We ran DFT-r2SCAN on Hf3ZrCP3 (Amm2, #38) (remark: doubtful: it includes the strain energy of another functional's geometry) and found that its formation energy per atom is -1.28 eV/atom.